When 0.6-micron-thick AlAs with 2E15/cm³ doping is calculated with VASP (mBJ) (remark: an upper limit), the log10 of the tunneling current at the breakdown voltage is -20 A/cm².
We ran r2SCAN+rVV10 on a CeBaN2(10-12) slab (P63/mmc) and found that its surface energy per unit area is 1.0 J m⁻².
We ran r2SCAN on Ca2PBr (R-3m) and found that its mean atomic volume is 27 Å³ per atom.
We ran r2SCAN+rVV10 on ZnThPN (P4/nmm) and found that its crystal density is 8.00 g/cm3, its decomposition energy ΔE_d (compound minus competing phases) is 27 meV atom⁻¹ and its E_coh per atom is 5.44 eV atom⁻¹.
When Pd2Ba2As (Immm) is calculated with r2SCAN, the formation energy from the elements is -0.8 eV atom⁻¹.
When InBr (Cmcm) is calculated with r2SCAN+rVV10, the formation energy from the elements is -0.7 eV atom⁻¹. When it is measured, the formation enthalpy is -175.3 kJ/mol, or -0.9084 eV/atom (298 K).
We ran r2SCAN on Pd2Pt2Se (Cmcm) and found that its mean atomic volume is 18 Å³ per atom.
When YKS2 (R-3m) is calculated with HSE06, the computed minimum vertical gap between the valence and conduction bands is 4.10 eV.
We ran PBE on the H3C–Si(μ-O)Si(NH)–OH dimer unit and found that its energy cost of strain and steric crowding is 0.81 eV per dimer and its ionisation energy I is 3.99 eV.
When AlSb on Ga3InAs2Sb2 at +0% strain, cation first is calculated with VASP (LAK) (remark: positive if it keeps its carrier in the second material), the valence-band offset ΔE_v is 0.114 eV and the conduction band discontinuity is 0.852 eV.
We ran PBEsol against the same structure on TaCoTe2 (P21/c) (compare: structure) and found that its ΔE (PBEsol) with respect to the trial's reported lower-lying structure is 47 meV atom⁻¹.
We ran r2SCAN on Na6AuSc5O12 (P-1) and found that its crystal density is 4.35 g/cm3 and its decomposition energy ΔE_d (compound minus competing phases) is 44 meV atom⁻¹.